{"formula": "sodium bismuth sulfide", "sg": "R-3m", "case": "-1.6% biaxial strain in the (0001) plane", "xc": "DFT-PBEsol", "energy difference ΔE with respect to the unstrained lattice [meV atom⁻¹]": 3.913, "mean biaxial stress (tension positive) [GPa]": -1.615}
{"formula": "Fe6PdNi", "sg": "P4/mmm", "case": "-4.5% biaxial strain in the (001) plane, other dimensions held", "xc": "EAM (force field)", "remark": "doubtful: it relaxed to a cell whose proportions differ from the given one's by over 8%", "energy difference ΔE with respect to the unstrained lattice [meV atom⁻¹]": 59.90, "mean biaxial stress (tension positive) [GPa]": -19.34}
{"formula": "TiMoAl4", "sg": "Amm2", "case": "+2% biaxial strain in the (010) plane", "xc": "EAM (force field)", "remark": "doubtful: it relaxed to a cell whose proportions differ from the given one's by over 8%", "energy difference ΔE with respect to the unstrained lattice [meV atom⁻¹]": 1.945, "mean biaxial stress (tension positive) [GPa]": 0.835}
{"formula": "gallium(III) arsenide", "case": "+1.2% biaxial strain in the (110) plane", "xc": "DFT-r2SCAN", "energy difference ΔE with respect to the unstrained lattice [meV atom⁻¹]": 3.294, "mean biaxial stress (tension positive) [GPa]": 1.887}
{"formula": "SnGeO4", "sg": "Cmmm", "case": "-1.2% uniaxial strain along [010]", "xc": "PET-OMat-S (machine-learned potential)", "energy difference ΔE with respect to the unstrained lattice [meV atom⁻¹]": 1.839, "σ_uniaxial (tensile > 0) [GPa]": -4.510}
{"formula": "CoCu", "sg": "P3m1", "case": "+1.5% biaxial strain in the (0001) plane, other dimensions held", "xc": "MEAM (force field)", "energy difference ΔE with respect to the unstrained lattice [meV atom⁻¹]": 6.556, "mean biaxial stress (tension positive) [GPa]": 5.819}
{"formula": "HfSnO4", "sg": "Cmmm", "case": "+2% biaxial strain in the (001) plane", "xc": "DFT-PBE", "energy difference ΔE with respect to the unstrained lattice [meV atom⁻¹]": 9.295, "mean biaxial stress (tension positive) [GPa]": 5.988}
{"formula": "high quartz (silicon dioxide)", "case": "+1.5% biaxial strain in the (10-10) plane, other dimensions held", "xc": "MACE-MPA-0 (machine-learned potential)", "energy difference ΔE with respect to the unstrained lattice [meV atom⁻¹]": 6.186, "mean biaxial stress (tension positive) [GPa]": 4.608}
{"formula": "Hf3ZrS8", "sg": "C2/m", "case": "+3% biaxial strain in the (100) plane, other dimensions held", "xc": "PET-OMat-S+D3(BJ) (machine-learned potential)", "energy difference ΔE with respect to the unstrained lattice [meV atom⁻¹]": 19.69, "mean biaxial stress (tension positive) [GPa]": 4.621}
{"formula": "carbon", "case": "two-dimensional (2D) nanosheet, +1% uniaxial strain in its plane, at right angles to a shortest lattice vector, other dimensions held", "xc": "MACE-MPA-0 (machine-learned potential)", "energy difference ΔE with respect to the unstrained lattice [meV atom⁻¹]": 2.341, "uniaxial stress (tension positive) [N/m]": 2.878}
{"formula": "BaPdZnAs2", "sg": "C2/m", "case": "+0.8% biaxial strain in the (001) plane", "xc": "PET-OMAD-S (machine-learned potential)", "energy difference ΔE with respect to the unstrained lattice [meV atom⁻¹]": 0.907, "mean biaxial stress (tension positive) [GPa]": 0.855}
{"formula": "Fe6Ga2C", "sg": "P4/mmm", "case": "-2.4% biaxial strain in the (100) plane", "xc": "PET-OMat-S (machine-learned potential)", "energy difference ΔE with respect to the unstrained lattice [meV atom⁻¹]": 13.10, "mean biaxial stress (tension positive) [GPa]": -8.108}
{"formula": "SnGe9Si6", "sg": "P3m1", "case": "+0.5% uniaxial strain along [0001]", "xc": "DFT-PBE", "energy difference ΔE with respect to the unstrained lattice [meV atom⁻¹]": 0.246, "σ_uniaxial (tensile > 0) [GPa]": 0.650}
{"formula": "B27 iron monoboride", "case": "+2% biaxial strain in the (001) plane, other dimensions held", "xc": "DFT-PBE", "remark": "doubtful", "energy difference ΔE with respect to the unstrained lattice [meV atom⁻¹]": 12.22}
{"formula": "SiGeO4", "sg": "Cmmm", "case": "-1.5% biaxial strain in the (001) plane", "xc": "PET-MAD-S 1.6+D3(BJ) (machine-learned potential)", "energy difference ΔE with respect to the unstrained lattice [meV atom⁻¹]": 5.885, "mean biaxial stress (tension positive) [GPa]": -7.674}
{"formula": "lanthanum copper oxysulfide", "sg": "P4/nmm", "case": "+1% biaxial strain in the (001) plane", "xc": "DFT-PBEsol", "energy difference ΔE with respect to the unstrained lattice [meV atom⁻¹]": 1.574, "mean biaxial stress (tension positive) [GPa]": 1.622}
{"formula": "CdGeO3", "sg": "R-3c", "case": "-2% biaxial strain in the (0001) plane", "xc": "MACE-MPA-0 (machine-learned potential)", "energy difference ΔE with respect to the unstrained lattice [meV atom⁻¹]": 11.88, "mean biaxial stress (tension positive) [GPa]": -9.198}
{"formula": "Ruddlesden-Popper Sr2ZrO4", "sg": "I4/mmm", "case": "-1.5% biaxial strain in the (001) plane", "xc": "PET-OMat-S (machine-learned potential)", "energy difference ΔE with respect to the unstrained lattice [meV atom⁻¹]": 5.652, "mean biaxial stress (tension positive) [GPa]": -3.940}
{"formula": "InGaNAs", "sg": "Pm", "case": "+0.5% biaxial strain in the (001) plane", "xc": "MACE-MPA-0 (machine-learned potential)", "energy difference ΔE with respect to the unstrained lattice [meV atom⁻¹]": 0.370, "mean biaxial stress (tension positive) [GPa]": 0.608}
{"formula": "TaNb4N5", "sg": "Amm2", "case": "+2.25% biaxial strain in the (001) plane", "xc": "PET-OMat-S (machine-learned potential)", "energy difference ΔE with respect to the unstrained lattice [meV atom⁻¹]": 24.02, "mean biaxial stress (tension positive) [GPa]": 14.75}
{"formula": "CrWVO6", "sg": "P-421m", "case": "+2.4% biaxial strain in the (001) plane, other dimensions held", "xc": "MACE-MPA-0 (machine-learned potential)", "energy difference ΔE with respect to the unstrained lattice [meV atom⁻¹]": 15.06, "mean biaxial stress (tension positive) [GPa]": 8.488}
{"formula": "AgAlTe2", "sg": "I-42d", "case": "+0.8% biaxial strain in the (001) plane", "xc": "PET-OMat-S (machine-learned potential)", "energy difference ΔE with respect to the unstrained lattice [meV atom⁻¹]": 0.569, "mean biaxial stress (tension positive) [GPa]": 0.345}
{"formula": "NbMoS4", "sg": "P-3m1", "case": "+1.6% biaxial strain in the (0001) plane", "xc": "r²SCAN+D3(BJ)", "energy difference ΔE with respect to the unstrained lattice [meV atom⁻¹]": 7.565, "mean biaxial stress (tension positive) [GPa]": 4.091}
{"formula": "Ba2SnPbO6", "sg": "Fm-3m", "case": "+1.6% biaxial strain in the (110) plane, other dimensions held", "xc": "DFT-PBEsol", "energy difference ΔE with respect to the unstrained lattice [meV atom⁻¹]": 6.777, "mean biaxial stress (tension positive) [GPa]": 4.644}
{"formula": "Sr2ZrRuO6", "sg": "I4/m", "case": "-1% uniaxial strain along [001]", "xc": "MACE-MPA-0 (machine-learned potential)", "energy difference ΔE with respect to the unstrained lattice [meV atom⁻¹]": 0.991, "σ_uniaxial (tensile > 0) [GPa]": -2.376}
{"formula": "Ba2YGaTe5", "sg": "Cmc21", "case": "-2.4% uniaxial strain along [001]", "xc": "DFT (LDA)", "energy difference ΔE with respect to the unstrained lattice [meV atom⁻¹]": 1.621, "σ_uniaxial (tensile > 0) [GPa]": -0.658}
{"formula": "B20 cobalt monosilicide", "sg": "P213", "case": "+1.5% shear strain between [001] and [110]", "xc": "MACE-MPA-0+D3(BJ) (machine-learned potential)", "energy difference ΔE with respect to the unstrained lattice [meV atom⁻¹]": 1.094, "shear stress σ_s [GPa]": 2.236}
{"formula": "epsilon-iron monosilicide", "case": "+1% biaxial strain in the (111) plane", "xc": "SevenNet-l3i5 (machine-learned potential)", "energy difference ΔE with respect to the unstrained lattice [meV atom⁻¹]": 2.191, "mean biaxial stress (tension positive) [GPa]": 3.122}
{"formula": "GaAlN2", "sg": "P3m1", "case": "-1.5% uniaxial strain along [11-20]", "xc": "PET-MAD-S 1.6 (machine-learned potential)", "energy difference ΔE with respect to the unstrained lattice [meV atom⁻¹]": 2.419, "σ_uniaxial (tensile > 0) [GPa]": -4.826}
{"formula": "GaAlP2", "sg": "P-4m2", "case": "-0.5% biaxial strain in the (001) plane", "xc": "SevenNet-l3i5 (machine-learned potential)", "energy difference ΔE with respect to the unstrained lattice [meV atom⁻¹]": 0.351, "mean biaxial stress (tension positive) [GPa]": -0.544}
{"formula": "SnGeSe2", "sg": "R-3m", "case": "+3.6% uniaxial strain along [11-20], other dimensions held", "xc": "DFT-r2SCAN", "energy difference ΔE with respect to the unstrained lattice [meV atom⁻¹]": 9.835, "σ_uniaxial (tensile > 0) [GPa]": 3.428}
{"formula": "lithium fluoride", "case": "-0.5% uniaxial strain along [001]", "xc": "PBEsol+D3", "energy difference ΔE with respect to the unstrained lattice [meV atom⁻¹]": 0.109, "σ_uniaxial (tensile > 0) [GPa]": -0.862}